Computed values

Crystal & Symmetry & System & Method & Remark & Result \\
\hline
V2Ru21B6 (vanadium ruthenium boride) & Fm-3m & - & DFT-PBE & - & largest local magnetic moment (spin contribution) 0.000 μB \\
HgGaAl4Se8 (mercury gallium aluminum selenide) & F-43m & - & PET-OMat-S (machine-learned potential) & - & longitudinal acoustic velocity (polycrystalline average) 4.093 km s⁻¹; transverse acoustic velocity v_T in polycrystalline form 2.057 km s⁻¹; Debye characteristic temperature from elastic data 239.7 K \\
KCu4In6 intermetallic & P-6m2 & - & DFT-PBEsol & doubtful & DOS within ~0.4 eV of E_F 0.331 states/eV per atom \\
AuSiAs & F-43m & - & DFT-PBE & doubtful & avg. Fermi velocity v_F 5.837 10⁵ m/s \\
Co2Ni2AlSi7 (cobalt nickel aluminum silicide) & Fmm2 & - & PET-OMat-S (machine-learned potential) & - & ΔE_f -0.4 eV per atom \\
SnSi2 & P3m1 & - & DFT-PBE & - & lattice parameter a 4.147 angstrom; unit-cell edge length c 10.19 angstrom; theoretical density 3.828 g/cm³; mean NN distance 2.490 angstrom \\
MgZnO2 & R-3m & +1.5% uniaxial strain along [11-20] & DFT (LDA) & - & energy relative to the unstrained structure 1.658 meV/atom; uniaxial stress (+ tensile, − compressive) 3.811 GPa \\
Mg4N (magnesium nitride) & Pm-3m & - & DFT-PBEsol & doubtful: it includes the strain energy of another functional's geometry & ΔE_f -0.2 eV per atom \\